At the r²SCAN level, a Ga atom (bonded to 4 O; 2.44 Å from the defect) at interstitial H (charge -1; as a hydroxyl; nearest metals Ga at 2.4 Å, In at 2.5 Å, In at 2.7 Å, In at 2.9 Å and In at 3.1 Å) in InGaZnO4 in the amorphous phase (remark: not checked against measurements; a learned potential made the glass; metals trap two of the electrons, and in HSE06 such forms are almost never as stable as charge +1; includes a lasting rearrangement of the glass; without the cell's charged background, about 0.2 eV higher per unit of positive charge; with the core hole its sign may differ) shows a Ga 1s binding energy shift without final-state effects, relative to the Ga average in the defect-free film of 0.31 eV and a Ga 1s BE shift (initial state only, same atom, defective minus pristine) of 0.27 eV.
At the PBEsol on HSE06 geometries level, a complex of a F-for-O substitution and a F-for-O substitution in α-quartz silica (charge -1, spin 1/2, about C1 symmetry, nucleus: F with 1 Si at 1.65 Å, part of the defect, 1.65 Å from the atom with the most spin) (remark: this charge is never the stable one; in a test radical the isotropic part was over 25% off the all-electron value) shows a ¹⁹F isotropic hyperfine interaction A_iso of -0.46 MHz and an anisotropic hf coupling A_aniso of ¹⁹F (A∥ = A_iso + 2A_aniso) of 41.7 MHz.